DFT (r2SCAN) run on Sn4Ru3As3 (Im-3m) finished: magnetization M = 0.0 μ_B/atom
DFT (r2SCAN) run on CaIrAl4Si2 (P4/mmm) finished: magnetization M = 0.0 μ_B/atom